{"formula": "Ba5PdAu4", "sg": "P4/mmm, #123", "xc": "r²SCAN", "mean Bader charge on barium atoms [e]": 1.22, "mean Bader charge on palladium atoms [e]": -1.26, "mean Bader charge on gold atoms [e]": -1.21}
{"formula": "K3Ce(PO4)2", "sg": "P21/m, #11", "xc": "r2SCAN+U", "mean Bader charge on potassium atoms [e]": 0.87, "mean Bader charge on cerium atoms [e]": 2.27, "mean Bader charge on phosphorus atoms [e]": 3.85, "mean Bader charge on oxygen atoms [e]": -1.57}
{"formula": "RbBiMgSe3", "sg": "P21/m, #11", "xc": "r2SCAN+rVV10", "mean Bader charge on rubidium atoms [e]": 0.82, "mean Bader charge on bismuth atoms [e]": 1.15, "mean Bader charge on magnesium atoms [e]": 1.64, "mean Bader charge on selenium atoms [e]": -1.20}
{"formula": "Sr3PdPt8", "sg": "R-3m, #166", "xc": "r²SCAN", "mean Bader charge on strontium atoms [e]": 1.41, "mean Bader charge on palladium atoms [e]": -0.37, "mean Bader charge on platinum atoms [e]": -0.48}